| crystal | case | functional | remark | density of states within about 0.2 eV of the Fermi level [states/eV per atom] |
|---|---|---|---|---|
| MgAgCu2 | (100)-oriented film, thickness ≈ 10 Å, indexed as {110} in the underlying tetragonal cell, Pd substituted for the outermost Ag | DFT (r2SCAN) | doubtful | 0.300 |